Computed values

With DFT (LDA), we obtain for a substitutional Te impurity at the Sb site (site 1 of 3) in In8P5Sb3 (No. 6) (1 in 6) (remark: doubtful: it includes the strain energy of another functional's geometry) a substitution energy of -0.11 eV.